DFT results

Calculations on the Cu(110) slab with a single W-for-Cu substitution at 3.7 Å depth with rev-vdW-DF2 yield a signed vertical distance of W above the clean slab's top atoms of -3.71 Å, an off-site relaxation distance of tungsten of 0.03 Å, a shortest W–Cu distance of 2.57 Å, a Bader charge on W of 0.51 e and a maximum displacement of the host atoms of 0.11 Å.